Simulation summary

Calculations on the reaction TiCl2* → TiCl* + Cl* (further dissociation; following TiCl4 → TiCl3* + Cl* and then TiCl3* → TiCl2* + Cl*; the grafted Ti is bonded to four W of the surface) on adsorbate-free W(110) (surface cell area 1.13 nm²) with r2SCAN+rVV10 yield a Bader charge on the reacting Ti atom in the transition state of 1.13 e and a Bader charge on the reacting Cl atom in the transition state of -0.66 e. Calculations on the etch step *TiCl2 + HCl(g) → *TiCl2-Cl + H (on 1 O), where Cl is shared with Ti (HCl splitting its H-Cl bond) on chlorinated rutile TiO2(110), with 2.6 terminal Cl and 2.6 bridging Cl per nm² (at a site where one Ti atom starts bonded to O at 1.83, O at 1.84, O at 1.96, O at 2.01, Cl at 2.47, Cl at 2.50 Å, 1.15 nm² cell) with r2SCAN+rVV10 (remark: includes the strain of a crowded layer; sensitive to the slab's thickness; the saddle covers only a later part of the step) yield a Bader charge on the reacting Ti atom in the transition state of 2.26 e, a Bader charge on the reacting O atom in the transition state of -1.25 e, a Bader charge on the reacting Cl atom in the transition state of -0.43 e and a Bader charge on the reacting H atom in the transition state of 0.43 e.